- the second intermediate in the aqueous oxidation of the Si-P bond of Si(OH)3-PH2 (a cluster model of phosphorus-doped silicon) by peracetic acid, 3 further explicit waters, etchant at 1 mol/L, multistep oxidation; at this point: adduct after the oxidant has split: B3LYP-D4/C-PCM Si-P bond distance (bond to the leaving group) 2.299 Å